revPBE gives a sheet of VS2 (+1.5% uniaxial strain in its plane, at right angles to a shortest lattice vector) a lowest zone-center optical phonon frequency (negative if imaginary) of 183.3 cm⁻¹.
PET-MAD-S 1.6 (machine-learned potential) predicts that tetragonal GaSb [I-4m2] (-1.5% [110] uniaxial strain) has a lowest zone-center optical phonon frequency (negative if imaginary) of 74.99 cm⁻¹.